DFT results

With HSE06, we obtain for Na on the Ga site in gallium nitride (charge 0, spin 1, about Cs symmetry, nucleus: Ga with 4 N at 1.93 to 1.94 Å, 1.94 Å from the atom with the most spin, mean of 2 alike, the lower in isotropic coupling's size of 2 such) (remark: the isotropic part lacks core polarization) a Fermi contact term for ⁶⁹Ga of -48.8 MHz and a b(⁶⁹Ga) (axial hf term, A∥ = a + 2b) of 0.45 MHz. With r²SCAN+rVV10, we obtain for a (100) slab in vacuum with 12 cation layers cleaved from bulk rock-salt MgO (space group Fm-3m) (clean surface) (remark: this method missed its lab check) a percent change in the distance between cation planes 1 and 2 with respect to the bulk (counting inward from each surface and averaging the two) of -1.1 %, a percent change in the distance between cation planes 2 and 3 with respect to the bulk (counting inward from each surface and averaging the two) of 0.2 %, a percent change in the distance between cation planes 3 and 4 with respect to the bulk (counting inward from each surface and averaging the two) of -0.1 %, a percent change in the distance between cation planes 4 and 5 with respect to the bulk (counting inward from each surface and averaging the two) of 0.0 %, a percent change in the distance between cation planes 5 and 6 with respect to the bulk (counting inward from each surface and averaging the two) of -0.1 % and a percent change in the distance between cation planes 6 and 7 with respect to the bulk (counting inward from each surface and averaging the two) of 0.0 %. With optB88-vdW//rev-vdW-DF2, we obtain for Ti(N(CH3)2)2(HCl)N adsorbed on N/Ti-terminated TiN(100) (remark: the same calculation in rev-vdW-DF2 missed its lab check; some starts fell apart, so it may be short-lived) a reaction energy of formation from solid titanium and the gases CH4, NH3, HCl and H2 of 2.32 eV. With ωB97M-V//ωB97X-D3(BJ), we obtain for gaseous AlCl(NH2) (name: amidochloroaluminium) a contribution of aluminum 3s atomic orbitals to the molecular orbital holding the excess electron in the relaxed anion of 52 %, a contribution of aluminum 3p atomic orbitals to the molecular orbital holding the excess electron in the relaxed anion of 24 %, a contribution of chlorine 3p atomic orbitals to the molecular orbital holding the excess electron in the relaxed anion of 9 %, a contribution from outside the free atoms' occupied shells to the extra electron's orbital in the optimised anion of 6 % and an RMS radius of the excess-electron orbital in the relaxed anion of 2.0 Å. With PBE0-D3(BJ)//ωB97X-D3(BJ), we obtain for the Co(CO)2⁻ + CO⁺ ion-pair channel of gas-phase Co(CO)3 under electron impact (remark: not checked against measurements; a ground state's spin is unsure) a thermodynamic energy threshold E_thr at 0 K of 14.52 eV. With r2SCAN, we obtain for an O atom (bonded to 2 In and 1 Zn; 2.71 Å from the defect) at interstitial H (charge -1; as a hydroxyl; nearest metals Zn at 2.5 Å, In at 2.7 Å, Ga at 2.9 Å, In at 3.0 Å and In at 3.0 Å) in InGaZnO4 (amorphous, quench rate = 270 K/ps) (remark: not checked against measurements; a learned potential made the glass; it may ionize in a larger cell; metals trap two of the electrons, and in HSE06 such forms are almost never as stable as charge +1; without the cell's charged background, about 0.2 eV higher per unit of positive charge; with the core hole its sign may differ) an O 1s XPS binding energy shift (initial-state approximation) referenced to the mean of all O sites in the defect-free film of -0.40 eV and a ΔEB(O 1s, initial state) with respect to the same site in the defect-free cell of -0.27 eV. With HSE06, we obtain for a Ru interstitial in α-germanium telluride (space group R3m, No. 160) (chemical potentials referenced to the elemental phases) (remark: a lower state may be missing; a hybrid suits this metal reservoir poorly; not checked against measurements) a ΔHf (EF = E_VBM + Eg/2) of 1.04 eV, a most stable charge state with the Fermi level at midgap of 0.00 e, a formation energy at the VBM for charge state +1 of 1.03 eV, a formation energy at the VBM for charge state 0 of 1.04 eV, a formation energy at the VBM for charge state -1 of 1.48 eV and a formation energy at the VBM for charge state -2 of 2.03 eV. Calculations on the reaction Si2H6(g) + H* → SiH3* + SiH4(g) (exchange with a surface group; the molecule's Si atom gives one of its own H atoms to the leaving group, and takes the surface's) at a surface Ge atom on H-covered Ge(111) (1.25 nm² cell) with ωB97M-V//r²SCAN+rVV10 with a CCSD(T) cluster correction (remark: not checked against measurements) yield an adsorption energy of the reactant before it reacts (negative values mean binding) of -0.28 eV, a net reaction energy including product desorption, from separated reactants to separated products of -0.50 eV, a reaction energy ΔE, separated reactants → adsorbed products (before desorption) of -0.69 eV and a desorption energy of the gaseous product of 0.19 eV. With CCSD(T)//ωB97X-D3(BJ), we obtain for the polar dissociation of an isolated PHF2 molecule to PF2⁺ and H⁻ by electron impact (remark: not checked against measurements) a thermodynamic energy threshold E_thr at 0 K of 11.28 eV. Calculations on H atom transfer from adsorbed CH2NH2 to the Si-terminated NiSi2(111) surface, leaving CH2NH* with r²SCAN+rVV10//rev-vdW-DF2 (remark: not checked against measurements) yield a reaction energy at infinite separation of the adsorbed species of 0.12 eV. With HSE06-D3(BJ)//r²SCAN+rVV10 with a ωB97M-V cluster correction, we obtain for the reaction N-H* + ZrCl4 → N-ZrCl3* + HCl (first ligand exchange) on SiO2(101) (α-cristobalite, 4.9 NH2/nm²) (calculated in a cell of 1.63 square nanometers) (remark: r2SCAN+rVV10 missed its lab check on barriers; the surface is metastable, as it has a lower form) a ΔE‡ relative to the adsorbed reactants of 1.27 eV, an ETS relative to the separated reactants of -0.60 eV, a reverse barrier height measured from the adsorbed product state of 0.18 eV and an overall energy barrier including desorption (largest rise from any state to a subsequent one) of 1.35 eV. Calculations on the reaction [C2H3O2]* + HfCl4 → Cl* + [C2H3O2]HfCl3* at a full inhibitor layer of acetic acid (bound by AcOH → C2H3O2* + ½ H2; 7.2 per nm²) on clean Pt(111) surface (1.67 nm² supercell, gas pressure 10 Pa) with transition-state theory on rev-vdW-DF2//r²SCAN+rVV10 (remark: not checked against measurements; an inhibitor lifts off the surface, over an unknown barrier; an unconfirmed saddle; includes a rearrangement of the surface; the product can fall back, so it assumes a further step that takes 1 s; with estimated vibrations) yield a log10(net TOF / s⁻¹) at 150 °C, without competing reactions of 3.6, a log10(net TOF / s⁻¹) at 250 °C, without competing reactions of 0.8 and a log10(net TOF / s⁻¹) at 350 °C, without competing reactions of -1.3.